1. Al5 Pt6 Y3 [Immm, no. 71]: DFT (r2SCAN) ρ_calc 10.37 g cm⁻³, energy above the convex hull of competing phases 114 meV per atom, density of states at the Fermi energy 0.44 per eV per atom
2. K2NaLaSb2 [P-4m2]: DFT (r2SCAN) ρ_calc 3.44 g cm⁻³, energy above the convex hull of competing phases 46 meV per atom, cohesive energy 2.82 eV per atom
3. Np2AgAu3Ge4 [P-4m2]: DFT (r2SCAN) ρ_calc 12.03 g cm⁻³, cohesive energy 4.14 eV per atom, density of states at the Fermi energy 0.24 per eV per atom
4. Eu3 N1 Zn1 [Pm-3m, no. 221]: DFT (r2SCAN) ρ_calc 7.08 g cm⁻³, energy above the convex hull of competing phases 86 meV per atom, cohesive energy 3.14 eV per atom, density of states at the Fermi energy 2.04 per eV per atom